Simulation summary

RbYbSb [#129], one rubidium and one ytterbium atom with their lattice sites swapped, charge: 0
functional: r2SCAN+rVV10
formation energy of a close antisite pair: 2.37 eV

AgBS₂ [#161], one silver and one boron atom with their lattice sites swapped, charge: 0
functional: r2SCAN
formation energy of a close antisite pair: 2.55 eV

MnSiO3 [C2/c], Mn and Si on each other's sites, charge: 0
functional: r2SCAN+U
formation energy of a close antisite pair: 2.26 eV

Mn₃GeC [#140], one germanium and one manganese atom with their lattice sites swapped, charge: 0
functional: r2SCAN
formation energy of a close antisite pair: 3.34 eV

CaCu4Al8 [I4/mmm], Al and Cu on each other's sites, charge: 0
functional: r2SCAN
formation energy of a close antisite pair: 0.47 eV

LaMgCu₂ [#194], one copper and one magnesium atom with their lattice sites swapped, charge: 0
functional: r2SCAN
formation energy of a close antisite pair: 0.57 eV

HfTiO4 [P-1], Hf and Ti on each other's sites, charge: 0
functional: r2SCAN
formation energy of a close antisite pair: 0.64 eV

gamma′-Cu₃Al, one aluminum and one copper atom with their lattice sites swapped, charge: 0
functional: r2SCAN
formation energy of a close antisite pair: 0.52 eV